DFT results

transition-state theory on r2SCAN+rVV10 run on amorphous SiO2 with 4.1 OH per 100 Å² of surface, tetrakis(dimethylamido)hafnium adsorbed on a full inhibitor layer of trimethoxy(phenyl)silane (bound by SiPh(OMe)3 + H* → SiC8H11O2* + CH4O; 2.1 per nm²), less one molecule per cell,, 1.45 nm² cell, gas at 10 Pa (remark: not checked against measurements; one patch of a glass that a learned potential made; the reference layer relaxed to a lower form; the slab has a lower form; with estimated vibrations) finished: base-10 logarithm of the equilibrium fractional coverage of the intact adsorbate at 250 °C, without reactions = -6.4
r2SCAN+rVV10 run on Mo(110) with 0.9 F per nm² on its terrace, etch step *MoOF + *F → MoOF2(g) (the Mo is an adatom, and takes F from the terrace), 1.12 nm² cell (remark: not checked against measurements) finished: barrier height = 0.89 eV, reverse activation barrier relative to the adsorbed products = 0.36 eV